Calculated properties

rev-vdW-DF2//r2SCAN+rVV10 run on clean (100)-oriented TiN surface, reaction [C2H2N3]* + MoO2Cl2 → Cl* + [C2H2N3]MoO2Cl* at a full inhibitor layer of 1,2,4-triazole (bound by triazole → C2H2N3* + ½ H2; 5.6 per nm²), less one molecule per cell,, 1.78 nm² supercell (remark: not checked against measurements) finished: apparent barrier (transition state vs. separated reactants) = -0.22 eV, activation energy E_a referenced to the adsorbed state = 1.12 eV
HSE06-D3(BJ)//r2SCAN+rVV10 run on amorphous SiO2 surface with an OH density of 4.1 nm⁻², reaction O-[C3H9Si]* + Ru(EtCp)(dmpd) → O-Ru(EtCp)* + [C3H9Si]dmpd (Ru(EtCp)(dmpd) = (2,4-dimethylpentadienyl)(ethylcyclopentadienyl)ruthenium) at a full inhibitor layer of (dimethylamino)trimethylsilane (bound by SiMe3(NMe2) + H* → SiC3H9* + C2H7N; 2.8 per nm²), 1.45 nm² supercell (remark: not checked against measurements; from a constrained structure, not a true saddle; one patch of a glass that a learned potential made; the slab has a lower form) finished: apparent barrier (transition state vs. separated reactants) = 3.60 eV, activation energy E_a referenced to the adsorbed state = 4.21 eV
r2SCAN+rVV10 run on Ru (0001), bare, reaction Ru(tmm)(CO)3 → Ru(tmm)(CO)2* + CO* (Ru(tmm)(CO)3 = tricarbonyl(trimethylenemethane)ruthenium) at a full inhibitor layer of iodoethane (bound by EtI → C2H4* + I* + ½ H2; 2.5 per nm²), less one molecule per cell,, 1.57 nm² supercell (remark: not checked against measurements; from a constrained structure, not a true saddle; the inhibitors move aside, over an unknown barrier) finished: apparent barrier (transition state vs. separated reactants) = -3.11 eV, activation energy E_a referenced to the adsorbed state = 0.36 eV, change in transition-state energy on inhibition, inhibited minus uninhibited, most favourable site on each surface = 0.83 eV
HSE06-D3(BJ)//r2SCAN+rVV10 run on amorphous Al2O3 surface with an OH density of 7.2 nm⁻², reaction O-H* + MoOF4 → O-MoOF3* + HF at a full inhibitor layer of aniline (bound by aniline + OH* → C6H6N* + H2O; 4.5 per nm²), less one molecule per cell,, 1.11 nm² supercell (remark: not checked against measurements; a higher saddle may lie on the way; one patch of a glass that a learned potential made; the slab has a lower form) finished: apparent barrier (transition state vs. separated reactants) = 0.57 eV, change in transition-state energy on inhibition, inhibited minus uninhibited, most favourable site on each surface = 1.90 eV